DFT (r2SCAN) run on non-crystalline InGaZnO4, O atom (bonded to 2 In and 1 Ga; 3.77 Å from the defect) (the lower in coupling of 2 such) at interstitial H (charge +1; as a hydroxyl; nearest metals Ga at 2.3 Å, In at 2.7 Å, In at 2.8 Å, Ga at 2.8 Å and In at 3.0 Å) (remark: such values missed their lab check; a learned potential made the glass) finished: quadrupole coupling C_Q of ¹⁷O = 5.72 MHz, field-gradient asymmetry η = 0.39
DFT (r2SCAN) run on amorphous In-Ga-Zn-O (In:Ga:Zn = 2:2:1), O atom (bonded to 2 In, 1 Ga and 1 Zn at 1.82 to 2.37 Å), defect-free quenched configuration #2 (remark: such values missed their lab check; a learned potential made the glass) finished: quadrupole coupling C_Q of ¹⁷O = 2.72 MHz, field-gradient asymmetry η = 0.33
DFT (r2SCAN) run on amorphous In-Ga-Zn oxide (In:Ga:Zn = 4:1:1), O atom (bonded to 2 In and 1 Ga; 2.60 Å from the defect) at an O vacancy (charge +2; the missing O was bonded to 2 In, 1 Ga and 1 Zn; nearest metals Ga at 2.3 Å, In at 2.3 Å, In at 2.5 Å, Zn at 2.7 Å and In at 3.6 Å) (remark: such values missed their lab check; a learned potential made the glass; includes a lasting rearrangement of the glass) finished: quadrupole coupling C_Q of ¹⁷O = 4.94 MHz, field-gradient asymmetry η = 0.57
LAK on r2SCAN geometries run on amorphous In-Ga-Zn-O (In:Ga:Zn = 2:1:1), O atom (bonded to 1 In, 1 Ga and 1 Zn; 2.59 Å from the defect) at interstitial H (charge -1; as H on metal; nearest metals Ga at 1.8 Å, In at 2.0 Å, Zn at 2.5 Å, In at 3.1 Å and Ga at 3.2 Å) (remark: such values missed their lab check; a learned potential made the glass; usually not the lowest form at this charge) finished: quadrupole coupling C_Q of ¹⁷O = 3.95 MHz
LAK on r2SCAN geometries run on amorphous In-Ga-Zn-O (In:Ga:Zn = 1:1:4), O atom (bonded to 1 Ga and 3 Zn; 3.08 Å from the defect) at an O vacancy holding one H (charge +1; as H on metal; the missing O was bonded to 1 Ga and 2 Zn; nearest metals Ga at 1.7 Å, Zn at 1.9 Å, Zn at 2.9 Å, Ga at 3.4 Å and Zn at 3.4 Å) (remark: such values missed their lab check; a learned potential made the glass) finished: quadrupole coupling C_Q of ¹⁷O = -2.85 MHz
DFT (r2SCAN) run on amorphous In-Ga-Zn-O (In:Ga:Zn = 1:3:2), O atom (bonded to 1 In and 2 Ga; 2.44 Å from the defect) at an O vacancy holding one H (charge -1; as H on metal; the missing O was bonded to 1 In and 3 Ga; nearest metals Ga at 1.8 Å, Ga at 2.2 Å, In at 2.2 Å, Ga at 2.4 Å and Ga at 3.0 Å) (remark: such values missed their lab check; a learned potential made the glass; metals trap two of the electrons, and in HSE06 such forms are almost never as stable as charge +1; includes a lasting rearrangement of the glass) finished: quadrupole coupling C_Q of ¹⁷O = 5.45 MHz, field-gradient asymmetry η = 0.69
HSE06 on r2SCAN geometries run on amorphous In-Ga oxide (In:Ga = 1:1), O atom (bonded to 4 In; 2.67 Å from the defect) at an O vacancy (charge 0; the missing O was bonded to 3 In; nearest metals In at 1.8 Å, In at 2.0 Å, In at 2.0 Å, Ga at 3.2 Å and In at 3.6 Å) (remark: such values missed their lab check; a learned potential made the glass) finished: quadrupole coupling C_Q of ¹⁷O = 2.25 MHz
DFT (r2SCAN) run on amorphous In-Zn oxide (In:Zn = 1:3), O atom (bonded to 2 In and 2 Zn; 2.87 Å from the defect) at an O vacancy (charge 0; the missing O was bonded to 2 In and 2 Zn; nearest metals In at 1.4 Å, Zn at 2.1 Å, In at 2.7 Å, Zn at 3.2 Å and Zn at 3.3 Å) (remark: such values missed their lab check; a learned potential made the glass; includes a lasting rearrangement of the glass) finished: quadrupole coupling C_Q of ¹⁷O = 3.36 MHz, field-gradient asymmetry η = 0.20
LAK on r2SCAN geometries run on a-GaZnO (Ga:Zn = 2:1), O atom (bonded to 3 Ga at 1.87 to 1.93 Å) (the higher in coupling of 2 such), defect-free quenched configuration #1 (remark: such values missed their lab check; a learned potential made the glass) finished: quadrupole coupling C_Q of ¹⁷O = 5.21 MHz
HSE06 on r2SCAN geometries run on amorphous In-Ga-Zn oxide (In:Ga:Zn = 4:2:3), O atom (bonded to 3 Zn; to 1 Ga and 3 Zn without the defect; 3.91 Å from the defect) at interstitial H (charge -1; as a hydroxyl; nearest metals Zn at 2.4 Å, Zn at 2.6 Å, Ga at 2.7 Å, In at 2.8 Å and In at 2.8 Å) (remark: such values missed their lab check; a learned potential made the glass; metals trap two of the electrons, and in HSE06 such forms are almost never as stable as charge +1) finished: quadrupole coupling C_Q of ¹⁷O = 4.18 MHz
DFT (r2SCAN) run on amorphous In-Ga-Zn-O (In:Ga:Zn = 3:1:2), O atom (neighbours Zn at 1.88 Å (which has 4 O), Zn at 2.14 Å (4 O), In at 2.16 Å (6 O), In at 2.23 Å (5 O); 2.4 Å from the defect) at interstitial H (charge -1; as H on metal; nearest metals Zn at 1.8 Å, In at 1.9 Å, In at 2.8 Å, Zn at 3.1 Å and Ga at 3.3 Å) (remark: such values missed their lab check; a learned potential made the glass; usually not the lowest form at this charge) finished: quadrupole coupling C_Q of ¹⁷O = 2.52 MHz, field-gradient asymmetry η = 0.43
LAK on r2SCAN geometries run on amorphous In-Ga-Zn-O (In:Ga:Zn = 2:1:2), O atom (bonded to 3 In; 3.73 Å from the defect) at interstitial H (charge -1; as a hydroxyl; nearest metals In at 2.6 Å, In at 2.6 Å, Zn at 2.7 Å, Zn at 2.8 Å and Zn at 3.0 Å) (remark: such values missed their lab check; a learned potential made the glass; it may ionize in a larger cell; metals trap two of the electrons, and in HSE06 such forms are almost never as stable as charge +1; includes a lasting rearrangement of the glass) finished: quadrupole coupling C_Q of ¹⁷O = 5.63 MHz